[LDA] YIn3O6 (R3): me* = 0.25 m_e
[GFN1-xTB (tight binding)] WMoSe4 (P-6m2, no. 187), +1% (0001) biaxial strain (remark: doubtful: it relaxed to a cell whose proportions differ from the given one's by over 8%): me* = 0.99 m_e